crystal	space group	system	method	remark	result
wurtzite gallium nitride	-	(Mn_Ga + Cd_Ga) complex, charge -1, spin 2, about Cs symmetry, nucleus: Mn with 4 N at 1.87 to 2.01 Å, part of the defect and with the most spin	PBEsol on HSE06 geometries	not checked against measurements	C_Q(⁵⁵Mn) -21.0 MHz
zinc-blende gallium arsenide	F4̄3m	Mn_Ga center, charge -1, spin 5/2, about Td symmetry, nucleus: Mn with 4 As at 2.51 Å, part of the defect and with the most spin	r²SCAN on HSE06 geometries	not checked against measurements	C_Q(⁵⁵Mn) 0.00 MHz
A-lanthanum oxide	-	Mn_La center, charge +2, spin 1, about C3v symmetry, nucleus: Mn with 4 O at 1.68 to 1.73 Å, part of the defect and with the most spin	HSE06	not checked against measurements	C_Q(⁵⁵Mn) 6.40 MHz; asymmetry of the EFG tensor 0.00